When At₂Cd [P-3m1] is calculated with r²SCAN + SOC, the valence-band spin-splitting energy is 0.00 meV, the valence-band spin-splitting coefficient α is 0.00 eV Å, the conduction-band spin splitting Δc is 0.00 meV and the SOC-induced spin-splitting parameter α (conduction band) is 0.00 eV Å.